the gas-phase dissociative ionization e⁻ + Ti(MeCp)I3 → TiI3 + MeCp⁺ + 2 e⁻ was studied in PBE0-D3(BJ)//ωB97X-D3(BJ) (remark: not checked against measurements; the double hybrid and the other functionals disagree; a ground state's spin is unsure), where its thermochemical onset at 0 K equals 11.22 eV. Within ωB97M-V//ωB97X-D3(BJ), the gas-phase dissociation SiMe2F⁺ → SiMe2⁺ + F (remark: not checked against measurements) is found to have a dissociation energy D_0 of 6.52 eV.